DFT results

compound; space group; case; functional; remark; cleavage energy [J/m2]
MgI2; P3m1; 2D sheet, 1-layer slab; PET-OMAD-S+D3(BJ) (machine-learned potential); -; 0.34
Hf2TiSnS8; C2/m; 2D sheet, 1-layer slab; MACE-MPA-0+D3(BJ) (machine-learned potential); -; 0.41
ZrPt2S6; C2/m; 2D sheet, 1-layer slab; SevenNet-l3i5+D3(BJ) (machine-learned potential); -; 0.55
MgSn2O3; Pmmn; 2D sheet, 2-layer-thick film; PET-OMAD-S+D3(BJ) (machine-learned potential); -; 0.72
GeSe; R-3m; sheet, 3 layers; rVV10; -; 0.60
NaOsOCl4; C2/m; sheet, 2 layers; r2SCAN+D3(BJ); doubtful; 0.25
MoReS3Te; Pm; 2D sheet, 1-layer slab; r2SCAN+D3(BJ); -; 0.49
Ge2SeTe; P2_1/m; 2D sheet, 1-layer slab; rev-vdW-DF2; -; 0.49
orthorhombic GeS; -; 2D sheet, 4-layer-thick film; rev-vdW-DF2; -; 0.48
ZrICl; C2/m; 2D sheet, 1-layer slab; r2SCAN+D3(BJ); -; 0.29
CdSn2S3; Imm2; 2D sheet, 2-layer-thick film; LDA; doubtful; 0.56
Pt5Se7Te3; Cm; 2D sheet, 1-layer slab; rVV10; -; 0.55
CeH2P2O6; P-3m1; 2D sheet, 1-layer slab; r2SCAN+D3(BJ); -; 0.27
TaSnS4; C2/m; 2D sheet, 3-layer-thick film; rev-vdW-DF2; -; 0.39
SbS2; C2/m; sheet, 1 layer; r2SCAN+D3(BJ); -; 0.39
Ge4Se3Te; P2_1/m; 2D sheet, 1-layer slab; rev-vdW-DF2; -; 0.43
PtS2; Pbca; 2D sheet, 2-layer-thick film; SCAN+rVV10; -; 0.34
HfTiSe3Te; Pm; 2D sheet, 2-layer-thick film; r2SCAN+D3(BJ); -; 0.38
SnO2; P-3m1; 2D sheet, 3-layer-thick film; optB88-vdW; -; 0.48
SrMg2I6; C2/m; sheet, 1 layer; SevenNet-l3i5+D3(BJ) (machine-learned potential); -; 0.19
SnZnTe2; P6_3mc; 2D sheet, 2-layer-thick film; rVV10; -; 0.38
Sb6S3Se2Te4; Cm; sheet, 1 layer; rVV10; -; 0.39
RuS; P4/nmm; 2D sheet, 2-layer-thick film; rVV10; -; 0.53
PdNb2S4Se2; C2/m; 2D sheet, 1-layer slab; r2SCAN+D3(BJ); -; 0.44